Computed values

r2SCAN run on BaMg2V2O8 (R-3), at 300 K finished: median velocity of phonons carrying heat along the worst-conducting direction = 2.1 km s⁻¹, median lifetime of the phonons responsible for heat conduction along the hardest heat-flow direction = 9.2 ps
r²SCAN+rVV10 run on RbErZnTe3 (Cmcm, orthorhombic), at 300 K finished: median velocity of phonons carrying heat along the best-conducting direction = 1.2 km s⁻¹, median lifetime of heat-carrying phonons along the direction of highest thermal conductivity = 11 ps